V2PdAsTe (space group P21/m, no. 11) was studied in r2SCAN, where its energy of formation equals -0.3 eV per atom.
Mo3VS7Te (space group P3m1, no. 156) was studied in rev-vdW-DF2, where its energy of formation equals -0.9 eV per atom.
Within r2SCAN, AlAu6Co (space group P4/mmm, no. 123) (remark: not the ground state; doubtful) is found to have an energy of formation of 0.0 eV per atom.
ScSiSe3 (space group P-31m, no. 162) was studied in r²SCAN+D3(BJ), where its energy of formation equals -1.2 eV per atom.
Rh8Ge (space group I4/mmm, no. 139) was studied in PET-MAD-S 1.6 (machine-learned potential), where its energy of formation equals -0.1 eV per atom.
ZnHg5Se5Te (space group P3, no. 143) was studied in PET-OMat-S (machine-learned potential), where its energy of formation equals -0.3 eV per atom.
Within PBEsol+D3(BJ), In5GaAs4Sb2 (space group Pmm2) (remark: doubtful: it includes the strain energy of another functional's geometry) is found to have an energy of formation of -0.1 eV per atom.
Within MACE-MPA-0 (machine-learned potential), Al4Ta3NbO16 (space group C2) is found to have an energy of formation of -3.0 eV per atom.